DFT results

r2SCAN+D4 predicts that cubic NH₄Cl (P4̄3m, #215) has an energy of formation of -0.69 eV per atom. In experiments on NH4Cl (solid, Pm-3m), the formation enthalpy is -314.4 kJ/mol (298 K).
DFT-r2SCAN gives tetragonal CsSr₂Nb₃O₁₀ (P4/mmm, #123) a density of 5.17 g/cm³, an energy above competing phases of -13 meV/atom and a cohesive energy of 6.32 eV/atom.
DFT-r2SCAN predicts that orthorhombic NaBaBr₃ (Pnma, #62) (temperature: 300) has a lattice thermal conductivity in its best direction at 300 K by the Boltzmann equation in r2SCAN of 0.49 W/(m K), a lattice thermal conductivity in its worst direction at 300 K by the Boltzmann equation in r2SCAN of 0.34 W/(m K), a ratio of the best direction's lattice thermal conductivity to the worst's at 300 K by the Boltzmann equation in r2SCAN of 1.44, a mean lattice thermal conductivity with one isotope of each element at 300 K by the Boltzmann equation in r2SCAN of 0.40 W/(m K), a mean width of the phonons, as a share of their frequency, at 300 K by the Boltzmann equation in r2SCAN of 7.6 % and a share of the lattice thermal conductivity that is tunnelling between modes at 300 K by the Boltzmann equation in r2SCAN of 42 %.
DFT-PBEsol predicts that tetragonal TaRu₂Al₂ (I4/mmm, #139) has an energy of formation of -0.55 eV per atom.
r2SCAN+rVV10 gives monoclinic Zn₂(NH₂)Cl₃ (C2, #5) a density of 3.14 g/cm³ and a cohesive energy of 3.13 eV/atom.
DFT-r2SCAN predicts that TlGa2AsSe6 (P1) has an electronic permittivity of 7.99.
DFT-r2SCAN predicts that hexagonal CuReN₂ (P6₃/mmc, #194) has a theoretical band gap of 0.62 eV.
r2SCAN+rVV10 predicts that monoclinic LiCl₃ (C2/m, #12) has an energy above competing phases of 67 meV/atom.
DFT-r2SCAN predicts that rhombohedral LiSn₂As₂ (R3̄m, #166) has a logarithmic mean energy of the phonons that couple in r2SCAN of 6.8 meV, a London penetration depth without defects in r2SCAN of 79 nm, a coherence length without defects in r2SCAN of 158 nm, a spread of the superconducting gap over the Fermi surface in r2SCAN of 30 % and a product of λ and the phonons' mean square energy in r2SCAN of 96 meV².
DFT-r2SCAN gives monoclinic ScAlTa₂O₈ (Cm, #8) a volume of 12.7 Å³ per atom.
DFT-HSE06 predicts that orthorhombic GeBrCl (Pnma, #62) has a theoretical least direct gap of 3.35 eV.
DFT-HSE06 predicts that monoclinic RbGeI₃ (Cc, #9) has a theoretical band gap of 2.58 eV.
the Wannier-Mott model (on r2SCAN's masses and permittivity) predicts that K2O (P-62m) has a binding energy of the exciton by the Wannier-Mott model of 0.531 eV and a radius of the exciton by the Wannier-Mott model of 4.4 Å.
DFT-PBEsol gives half-Heusler MgPtSb (F-43m) (wavelength: 633, thickness: 10) a chroma C* of 19, a share of sunlight that a flat surface absorbs of 43 %, a share of daylight that a film 10 nm thick passes of 62 % and a width of the hyperbolic range of photon energy of 0.00 eV.
DFT-HSE06 gives AsTeCl (C2/m) a theoretical band gap of 0.63 eV.
perturbation theory (r2SCAN) gives tetragonal SrCu₂O₂ (I4₁/amd, #141) (temperature: 300, bands: hse06, carriers: holes, doping: 19) an electronic permittivity, as AMSET was given it of 5.6.
DFT-r2SCAN gives hexagonal CaPb₂F₆ (P6̄2m, #189) an energy of formation of -3.10 eV per atom.
G₀W₀@r2SCAN (with r2SCAN's spin-orbit coupling added) gives orthorhombic Li₂HgSBr₂ (Cmc2₁, #36) a theoretical least direct gap by G0W0 with spin-orbit coupling of 5.57 eV and a theoretical excess of the least direct gap over the band gap by G0W0 with spin-orbit coupling of 0.08 eV.
r2SCAN+rVV10 with independent particles and HSE06's gap predicts that orthorhombic NaAg₃Te₄ (Pnma, #62) has an electronic permittivity by independent particles of 12.30, a spread of the onset of absorption between polarisations of 0.25 eV, a limiting solar efficiency of a film 30 nm thick of 14.5 % and an absorption coefficient at 589 nm of 42.16 per μm.
DFT-r2SCAN predicts that orthorhombic BaGa₂Se₄ (Cccm, #66) (temperature: 300) has a lattice thermal conductivity in its best direction at 300 K by the Boltzmann equation in r2SCAN of 4.05 W/(m K), a mean lattice thermal conductivity with one isotope of each element at 300 K by the Boltzmann equation in r2SCAN of 2.36 W/(m K), a share of the heat-carrying phonons' scattering that is by four-phonon collisions at 300 K by the Boltzmann equation in r2SCAN of 8 % and a free path beyond which half of the heat is carried at 300 K by the Boltzmann equation in r2SCAN of 24.0 nm.
PBEsol, quasi-harmonic to first order gives Ni3B (Pnma) a mean linear thermal expansion at 300 K by PBEsol of 9.5 10⁻⁶/K, a mean linear thermal expansion from 300 to 1000 K by PBEsol of 10.8 10⁻⁶/K, a mean Grüneisen parameter at 300 K by PBEsol of 1.82 and a thermal pressure coefficient at 300 K by PBEsol of 7.06 MPa/K.
DFT-r2SCAN predicts that tetragonal Na₂Ag (I4/mcm, #140) has a net moment of 0.00 μB per atom.
DFT-r2SCAN gives tetragonal RbClF (I4/mmm, #139) a change of the mean refractive index with pressure of 19.39 10⁻³ per GPa, a largest stress-optic coefficient of 36.99 per TPa and a largest acousto-optic figure of merit for longitudinal sound of 18.89 10⁻¹⁵ s³/kg.
r2SCAN+rVV10 predicts that TlBaScBr6 (Pc) has an energy of formation of -1.95 eV per atom.
DFT-PBEsol gives orthorhombic Ra₂AuTl (Pmma, #51) a volume of 37.6 Å³ per atom.
DFT-r2SCAN predicts that NiAs-type NbS (P6₃/mmc, #194) has a density of 6.65 g/cm³, an energy above competing phases of 77 meV/atom, a cohesive energy of 5.77 eV/atom and a states at Fermi level of 0.68 per eV per atom.
anisotropic Eliashberg theory in PBEsol gives hexagonal CaGa₂ (P6₃/mmc, #194) a superconducting temperature by anisotropic Eliashberg theory of 0.0 K.
DFT-r2SCAN gives monoclinic Y₂Ti₃MoO₁₂ (P2₁, #4) a volume of 11.4 Å³ per atom.
DFT-PBEsol predicts that monoclinic Li₂Sc₃O₅ (C2/m, #12) (wavelength: 633, thickness: 200) has a yellowness b* of 22, a chroma C* of 31, a share of sunlight that a flat surface absorbs of 64 %, a transmittance of daylight through a film 200 nm thick of 15 %, a width of the hyperbolic range of photon energy of 0.41 eV and a contrast of the reflectance between polarisations at 633 nm of 47 points.
PBEsol with the coupling to phonons predicts that tetragonal YPd₂B₂C (I4/mmm, #139) has a Sommerfeld coefficient γ of 17.06 mJ/(mol K²).
r2SCAN, of the electrons alone predicts that CaC2-type BaO₂ has a birefringence of 0.077 and a refractive index of 1.838. When it is measured, the refractive index is 1.775 (at 589 nm, middle principal value).
DFT-r2SCAN predicts that trigonal Rb₂PdH₃Br₃ (P31m, #157) has an energy of formation of -0.86 eV per atom.